First-principles data

Task: estimate the transition-state theory on optB88-vdW//r²SCAN+rVV10 result for the reaction Hf(NMe2)4 → C8H23HfN4* + H* (by C-H scission, on the surface's metal atoms; Hf(NMe2)4 = tetrakis(dimethylamido)hafnium) at a full inhibitor layer of (dimethylamino)trimethylsilane (bound by SiMe3(NMe2) → SiC5H14N* + ½ H2; 1.9 per nm²), less one molecule per cell, on bare cubic TaN(100), distorted (1.54 nm² cell, gas at 10 Pa) (remark: not checked against measurements; assumes that the H is carried off; its electronic state is in doubt; no path to this product was searched; the ideal slab's distortion is peculiar to this cell; with estimated vibrations).
Answer: log10(r_net / s⁻¹) per site at 150 °C, competing reactions neglected -5.7, log10(r_net / s⁻¹) per site at 250 °C, competing reactions neglected -6.3 and log10(r_net / s⁻¹) per site at 350 °C, competing reactions neglected -6.6

Q: What does transition-state theory on optB88-vdW//r²SCAN+rVV10 give for the reaction O-H* + RuCpEt(CO)2 → O-Ru(C5H5)(CO)2* + C2H6 (RuCpEt(CO)2 = dicarbonyl(cyclopentadienyl)(ethyl)ruthenium) at a full inhibitor layer of acetic acid (bound by AcOH + OH* → C2H3O2* + H2O; 3.4 per nm²), less one molecule per cell, on a-SiO2 (4.1 OH/nm²) (1.45 nm² cell, gas at 10 Pa) (remark: not checked against measurements; one patch of a glass that a learned potential made; the slab has a lower form; with estimated vibrations)?
A: The log10(r_net / s⁻¹) per site at 150 °C, competing reactions neglected is -8.0, the log10(r_net / s⁻¹) per site at 250 °C, competing reactions neglected is -6.7 and the log10(r_net / s⁻¹) per site at 350 °C, competing reactions neglected is -5.8.

Q: What does rev-vdW-DF2//r²SCAN+rVV10 give for the reaction HfCl4 → HfCl3* + Cl* at a full inhibitor layer of 1,2-ethanedithiol (bound by ethanedithiol → C2H5S2* + ½ H2; 3.4 per nm²), less one molecule per cell, on pristine W(110) (1.48 nm² cell) (remark: not checked against measurements; an unconfirmed saddle)?
A: The transition-state level, with the zero of energy at the separated reactants is -1.98 eV, the transition-state energy relative to the adsorbed state is 0.35 eV and the change in transition-state energy on inhibition, inhibited minus uninhibited, most favourable site on each surface is 0.64 eV.

Task: estimate the ωB97M-V//r²SCAN+rVV10 result for the reaction N-H* + CCTBA → N-Co2(CO)6(C6H10·H)* (with further changes of bonds; CCTBA = dicobalt hexacarbonyl tert-butylacetylene) on amorphous Si3N4 surface with 4.3 NH2 nm⁻² and 4.3 NH nm⁻² (1.16 nm² cell) (remark: r2SCAN+rVV10 missed its lab check on barriers; a higher saddle may lie on the way; a lower path may exist; a lower, reacted state exists; its edge-sharing tetrahedra may be unusually reactive; its electronic state is in doubt; one patch of a glass that a learned potential made; the slab has a lower form).
Answer: transition-state energy relative to the adsorbed state 2.29 eV

Task: estimate the RPBE//r²SCAN+rVV10 result for tetrakis(ethylmethylamido)hafnium adsorbed on F-covered TiN(111) with all sites of the next N plane occupied by F (0.93 nm² cell) (remark: not checked against measurements; crowded by its periodic images).
Answer: ΔE_ads for the molecularly adsorbed state (negative = stable) 0.62 eV

Q: What does transition-state theory on optB88-vdW//r²SCAN+rVV10 give for the reaction MoF6 → MoF5* + F* at a full inhibitor layer of ethanol (bound by EtOH + OH* → C2H5O* + H2O; 5.4 per nm²), less one molecule per cell, on a-Al2O3 (7.2 OH/nm²) (1.11 nm² cell, gas at 10 Pa) (remark: not checked against measurements; one patch of a glass that a learned potential made; other bonds change too; the inhibitors move aside, over an unknown barrier; the product can fall back, so it assumes a further step that takes 1 s; the slab has a lower form; with estimated vibrations)?
A: The log10(r_net / s⁻¹) per site at 250 °C, competing reactions neglected is -6.1.

Task: estimate the transition-state theory on rev-vdW-DF2//r²SCAN+rVV10 result for the reaction O-H* + HfCl4 → O-HfCl3* + HCl at a full inhibitor layer of CF3C2H4SH (bound by CF3C2H4SH + OH* → C3H4SF3* + H2O; 3.3 per nm²), less one molecule per cell, on amorphous HfO2 with 6.7 OH per nm² (1.19 nm² cell, gas at 10 Pa) (remark: not checked against measurements; one patch of a glass that a learned potential made; with estimated vibrations).
Answer: log10(r_net / s⁻¹) per site at 150 °C, competing reactions neglected 3.6, log10(r_net / s⁻¹) per site at 250 °C, competing reactions neglected 4.0 and log10(r_net / s⁻¹) per site at 350 °C, competing reactions neglected 3.7

Task: estimate the HSE06-D3(BJ)//r²SCAN+rVV10 with a ωB97M-V cluster correction result for the reaction Si-H* + MoOCl4 → Si-Cl* + MoHOCl3 on Si(110) at 1 ML H coverage (one H on every top-layer Si) (1.25 nm² cell) (remark: not checked against measurements).
Answer: reaction energy from the separated reactants to the separated products -0.54 eV

Task: estimate the transition-state theory on HSE06-D3(BJ)//r²SCAN+rVV10 result for the reaction O-H* + RuCpEt(CO)2 → O-Ru(C5H5)(CO)2* + C2H6 (RuCpEt(CO)2 = dicarbonyl(cyclopentadienyl)(ethyl)ruthenium) on wurtzite-structure (B4) CoO(0001) with 5.7 bridging OH per nm², standing in for the native oxide of cobalt (1.40 nm² cell, gas at 10 Pa) (remark: r2SCAN+rVV10 missed its lab check on sticking probabilities; with estimated vibrations).
Answer: log10(r_net / s⁻¹) per site at 150 °C, competing reactions neglected -13.0, log10(r_net / s⁻¹) per site at 250 °C, competing reactions neglected -10.9, log10(r_net / s⁻¹) per site at 350 °C, competing reactions neglected -9.4 and log10(r_net / s⁻¹) per site at 450 °C, competing reactions neglected -8.4

Q: What does rev-vdW-DF2//r²SCAN+rVV10 give for the reaction Mo(C6H6)(C6H6·H)* + H2 → MoH(C6H6)(C6H6·H)* + H* (with that H on an atom that held the fragment) on amorphous Ta2O5 surface with 4.7 OH per nm², after Mo(C6H6)2 adsorption via H transfer from O-H* to a C6H6 ligand, giving O-Mo(C6H6)(C6H6·H)* (1.27 nm² cell) (remark: not checked against measurements; a lower path may exist; one patch of a glass that a learned potential made; the slab has a lower form)?
A: The transition-state energy relative to the adsorbed state is 1.25 eV and the transition-state level, with the zero of energy at the separated reactants is 1.17 eV.

Q: What does RPBE//r²SCAN+rVV10 give for the reaction Ru(EtCp)2 → C14H17Ru* + H* (by C-H scission; Ru(EtCp)2 = bis(ethylcyclopentadienyl)ruthenium) on pristine Ru(10-10) (0.92 nm² cell) (remark: r2SCAN+rVV10 missed its lab check on barriers; crowded by its periodic images; its electronic state is in doubt; r2SCAN+rVV10's magnetism here may be an artefact; the adsorbed molecule has a nearly broken bond)?
A: The transition-state energy relative to the adsorbed state is 0.25 eV.

Q: What does optB88-vdW//r²SCAN+rVV10 give for the reaction C8H17S* + H2O → OctSH + OH* at a full inhibitor layer of 1-octanethiol (bound by OctSH → C8H17S* + ½ H2; 6.1 per nm²) on pristine Cu(111) (1.48 nm² cell) (remark: r2SCAN+rVV10 missed its lab check on layers' densities and losses)?
A: The reaction energy with the products still adsorbed, referenced to the separated reactants is 0.77 eV, the reaction energy from the separated reactants to the separated products is 2.65 eV, the ΔE, separated reactants → separated products, annealed surface is 2.46 eV and the energy cost of desorbing the volatile by-product is 1.87 eV.

Task: estimate the transition-state theory on r²SCAN+rVV10 result for the reaction O-H* + HfCl4 → O-HfCl3* + HCl at a full inhibitor layer of (dimethylamino)trimethylsilane (bound by SiMe3(NMe2) + H* → SiC3H9* + C2H7N; 3.0 per nm²) on hydroxylated m-ZrO2(-111), bridging OH coverage 4.5 nm⁻² (1.33 nm² cell, gas at 10 Pa) (remark: not checked against measurements; from a constrained structure, not a true saddle; the top may be a constrained point on the way into the layer; with estimated vibrations).
Answer: log10 of the frequency factor for reaction of the adsorbed molecule in s⁻¹ at 250 °C 10.2 and log10 k_fwd (k_fwd in s⁻¹, adsorbed reactant) at 250 °C -3.7

Task: estimate the transition-state theory on HSE06-D3(BJ)//r²SCAN+rVV10 result for H2 adsorbed on a full inhibitor layer of acetic acid (bound by AcOH + OH* → C2H3O2* + H2O; 3.4 per nm²) on OH-terminated a-WO3 (4.1 OH/nm²) as a model for tungsten native oxide (1.46 nm² cell, gas at 10 Pa) (remark: r2SCAN+rVV10 missed its lab check on layers' densities and losses; one patch of a glass that a learned potential made; the reference surface relaxed to a lower form).
Answer: log10 of the equilibrium site occupancy (fraction of sites) by the intact molecule at 250 °C, neglecting reactions -7.2

Q: What does r²SCAN+rVV10 give for the reaction N-H* + Ru(dmbd)(CO)3 → N-Ru(CO)3(dmbd·H)* (Ru(dmbd)(CO)3 = tricarbonyl(2,3-dimethylbutadiene)ruthenium) on amorphous Si2N2O with 1.7 NH2, 3.4 OH and 3.4 NH per nm² (1.18 nm² cell) (remark: not checked against measurements; its edge-sharing tetrahedra may be unusually reactive; one patch of a glass that a learned potential made; the slab has a lower form)?
A: The reaction energy with the products still adsorbed, referenced to the separated reactants is 0.65 eV.

Task: estimate the rev-vdW-DF2//r²SCAN+rVV10 result for the reaction Mo(CO)6 → Mo(CO)5* + CO* at a full inhibitor layer of N,N-dimethylaniline (bound by PhNMe2 → C8H10N* + ½ H2; 2.0 per nm²) on bare Mo(110) (1.54 nm² cell) (remark: not checked against measurements; other bonds change too).
Answer: reaction energy with the products still adsorbed, referenced to the separated reactants -1.85 eV

Q: What does r²SCAN+rVV10 give for H2 adsorbed on amorphous MoO3 with 4.1 OH per nm² (a model of molybdenum's native oxide), carrying the product of Ru(PhEt)(Et-chd) → Ru(PhEt)* + Et-chd (1.46 nm² cell) (remark: a structure isn't fully relaxed; includes a rearrangement of the surface; its electronic state is in doubt; one patch of a glass that a learned potential made; the precursor's own reaction is doubtful)?
A: The adsorption-induced change in cell dipole moment, positive with the positive end outward is -0.20 e Å, the zero-point energy correction to the adsorption energy is 0.19 eV and the ΔS_ads (harmonic, 250 °C, 1 bar) is -135 J/(mol K).

Task: estimate the transition-state theory on r²SCAN+rVV10 result for the reaction O-H* + MoO2Cl2 → O-MoOCl2(OH)* on hydroxylated hexagonal La2O3(0001), with 10.0 OH per nm² (1.20 nm² cell, gas at 10 Pa) (remark: this method missed its lab check on sticking probabilities; a higher saddle may lie on the way; includes a surface proton's move; other bonds change too; the saddle may be that of another motion; the slab has a lower form; the surface has many forms, and lower ones may exist; with estimated vibrations).
Answer: log10 of the frequency factor for reaction of the adsorbed molecule in s⁻¹ at 250 °C 13.5 and log10 k_fwd (k_fwd in s⁻¹, adsorbed reactant) at 250 °C 4.4